First-principles data

## clean (111) surface of platinum, surface Pt atom (bonded to 9 Pt, and to 2 C of the adsorbate; 0.1 Å above the adsorbate-free surface's top heavy atom; one of 2 alike) beside intact adsorbed aniline, surface coverage 0.94 nm⁻²
PBEsol ΔSCF on r²SCAN+rVV10 geometries results
remark: its lab check passed, but had no case like this
Pt 4f7/2 binding energy (referenced to the Fermi level, calibrated to one measured line): 71.46 eV
Pt 4f7/2 binding energy shift relative to the substrate peak: 0.40 eV